Computed values

Q: What does r2SCAN meta-GGA give for orthorhombic Na2Si2S5 (Cmcm)?
A: The net magnetic moment is 0.0 μB/atom.

Task: estimate the r2SCAN+D4 result for orthorhombic Ag2Se (P2_12_12_1).
Answer: net magnetic moment 0.0 μB/atom

Task: estimate the DFT (PBE) result for cubic V6GaP (Pm-3).
Answer: net magnetic moment 0.0 μB/atom

Task: estimate the DFT (PBE) result for hexagonal Ir2ZrGa (P6_3/mmc).
Answer: net magnetic moment 0.0 μB/atom